{"formula": "K2Ca2SbBi", "sg": "P4mm", "case": "As_Bi, on 1 of 4 sublattice sites", "xc": "DD-r2SCANH", "theoretical largest spacing between adjacent energy levels near the Fermi level [eV]": 2.396, "theoretical HOMO-LUMO energy gap ΔE_HL [eV]": 2.396}
{"formula": "InAl2P2As", "sg": "Cm", "case": "V_Al (q = 0) (next to 2 As and 2 P), 36-atom host supercell", "xc": "DFT-HSE06", "remark": "doubtful: the moment doesn't fit the electron count, so bands are partly filled on this k-mesh", "theoretical largest spacing between adjacent energy levels near the Fermi level [eV]": 1.075, "theoretical HOMO-LUMO energy gap ΔE_HL [eV]": 0.000, "total spin moment per cell [μ_B]": 2, "largest on-site spin moment [μ_B]": 0.306}